Formula, System, Method, Remark, Result
amorphous HfO2 on amorphous InGa3Zn2O8, Hf atom (bonded to 6 O at 2.04 to 2.22 Å; 5.2 Å from the defect's centre; at the interface) at an O vacancy with added N (charge +4; spin moment 1 μB; at the interface) in a stack, HSE06 ΔSCF, atoms' shifts narrowly missed their lab check; one small model of the interface; the mean of any spin-split line; includes a wider rearrangement of the stack; atoms move off their sites; the frozen core made Hf's shifts 21% too large in test molecules, Hf 4f binding energy shift relative to the average inside the defect-free amorphous HfO₂ 0.49 eV
HfO₂/SiO₂ gate stack on Si(110), Hf atom (bonded to 5 O at 1.98 to 2.15 Å; 2.0 Å from the defect's centre; 0.2 Å into the amorphous SiO2 from the SiO2/HfO2 interface nearest the channel's upper face) at an O vacancy (charge 0; 1.5 Å into the amorphous HfO2 from the SiO2/HfO2 interface nearest the channel's upper face) in a stack, HSE06 ΔSCF, atoms' shifts narrowly missed their lab check; one small model of the interface; a final state kept from drawing electrons into an empty level; the frozen core made Hf's shifts 21% too large in test molecules; includes this model's interface dipole, Hf 4f binding energy shift relative to the average inside the defect-free amorphous HfO₂ -0.02 eV
monoclinic HfO2(001) on amorphous SiO2, Hf atom (bonded to 6 O at 2.00 to 2.14 Å; 2.3 Å from the defect's centre; 4.2 Å into the monoclinic HfO2 from the interface) at an O vacancy (charge +2; 2.5 Å into the monoclinic HfO2 from the interface) in a stack, HSE06 ΔSCF, atoms' shifts narrowly missed their lab check; one small model of the interface; the frozen core made Hf's shifts 21% too large in test molecules, change in the same atom's Hf 4f binding energy on introducing the defect 0.32 eV